the Σ11 (441)/(-2-25)[1-10] asymmetric tilt grain boundary in fcc Ir; DFT-r2SCAN; minimum Ir–Ir separation 2.45 angstrom